Computed values

Formula; System; Method; Remark; Dy segregation energy relative to the film center, negative when favorable [eV per Dy]
vacuum-separated Hf0.5Zr0.5O2 (001) slab containing 6 cation planes and constructed from the non-centrosymmetric orthorhombic structure (space group Pca2_1); polarization along c, alternating Hf and Zr planes, 1×2 surface cell, 2 × (OH⁻ on +P, H⁺ on −P), 2 Dy on Hf sites and 1 O vacancy per 53 Å² cell, dopants in the surface cation layer on the −P side; r2SCAN on r2SCAN+rVV10 geometries; "the same calculation in r2SCAN+rVV10 missed its lab check; includes a lasting rearrangement of the host; includes the doped film's leaving its phase with the dopants in the middle; includes a move of the O vacancy to the surface with the dopants in the middle"; 0.006